Simulation summary

α-cristobalite SiO2(101) slab bearing 4.9 single silanols (≡Si-OH) per square nanometer of surface, band of the Sn-O stretch of OH bonded to Hf and Sn (one mode per cell) at the reacting site after the step Sn-O-H* + HfCl4 → Sn-O-HfCl3* + HCl (earlier: SnCl4 binds at O-H and loses Cl as HCl, then H2O replaces the grafted group's Cl with OH, releasing HCl (three times)), 1.6 nm² per periodic cell
functional: rev-vdW-DF2
remark: not checked against measurements; the product may have lower forms; less sure, as it couples to atoms that were held
absolute IR intensity A per cell (E-field perpendicular to the surface): 0.5 km/mol

otherwise H-terminated Si(110), band of the bend of SiH bonded to three Si (mixed with the wag of PH2 bonded to Si; 7 modes per cell) at the reacting site after the step PH3(g) → PH2* + H* (at two bonded surface atoms (bare Si and bare Si)), 1.3 nm² per periodic cell
functional: r²SCAN+rVV10
remark: not checked against measurements; the product may have lower forms
absolute IR intensity A per cell (E-field perpendicular to the surface): 5.1 km/mol